{"compound": "monoclinic Hf2O3Se", "space_group": "P21", "system": "gap: HSE06, wavelength: 589, thickness: 500", "method": "r2SCAN+rVV10 with independent particles and HSE06's gap, where absorption reaches 1 per μm", "remark": "by direct transitions alone, 0.16 eV above the indirect gap", "photon energy at which absorption reaches 1 per μm [eV]": 3.87}
{"compound": "triclinic Ge7As7P24", "space_group": "P-1", "system": "gap: HSE06, wavelength: 589, thickness: 500", "method": "r2SCAN+rVV10 with independent particles and HSE06's gap, where absorption reaches 1 per μm", "remark": "by direct transitions alone, 0.13 eV above the indirect gap", "photon energy at which absorption reaches 1 per μm [eV]": 0.79}